Computed values

DFT-r2SCAN run on ZnAuAg3 [C2/m] finished: permittivity at 633 nm (ε1) = -19, permittivity at 633 nm (ε2) = 4.3
DFT-r2SCAN run on Ga4Ta2Y [I4/mmm] finished: permittivity at 633 nm (ε1) = 6.1, permittivity at 633 nm (ε2) = 18